DFT results

- LaCuS3 (P21): HSE06 calculated minimum vertical gap between the valence and conduction bands 2.31 eV, calculated energy gap including spin-orbit interaction 2.19 eV
- V2GeC(10-10) slab (P63/mmc): r2SCAN surface energy σ 1.9 J m-2
- Li3YPt2(01-13) slab (P-3m1): r2SCAN workfunction 3.2 eV
- AgSn3Se4(110) slab (Cmmm): RPBE surface energy σ 0.1 J m-2
- AgGaTeS (Cc): evGW0 from r2SCAN smallest direct gap from eigenvalue self-consistent GW0 1.88 eV
- alpha-Bi2O2(SeO3): HSE06 calculated E_gap 4.1 eV
- Nb8Ni2PdSb4 (I-42m): r2SCAN net spin moment 0.0 μ_B/atom
- Sr16TiV7O32 (P4/mmm): r2SCAN+U E_f -3.1 eV/atom
- In8SnSi7O28 (Cm): B3LYP ρ 5.03 g/cm³, decomposition energy ΔEd (compound minus competing phases) 29 meV atom⁻¹
- In2SbTe3(105) slab (Immm): RPBE surface energy σ 0.1 J m-2
- Ni7Ge4 (Cmcm): r2SCAN average energy of a set of vacancies 0.23 eV
- zinc-blende ZnS (F-43m): r2SCAN ε_elec from r2SCAN 5.43 [experimental value: electronic permittivity 5.07 (zincblende)]